First-principles data

[MACE-MPA-0+D3(BJ) (machine-learned potential)] Mg3H4O5 [P-3m1, #164], +1.6% uniaxial strain parallel to [1-100]: V/N = 8.4 Å^3/atom